{"compound": "a-InGaZnO₄ obtained at a quenching rate of 270 K ps⁻¹", "system": "O atom (bonded to 3 In; 3.90 Å from the defect) at interstitial H (charge -1; as H on metal; nearest metals In at 1.8 Å, In at 2.8 Å, Zn at 3.1 Å, Ga at 3.1 Å and Zn at 3.3 Å)", "method": "HSE06 on r2SCAN geometries", "remark": "such values missed their lab check; a learned potential made the glass; usually not the lowest form at this charge", "electric quadrupole coupling constant C_Q of the O-17 nucleus [MHz]": 3.94}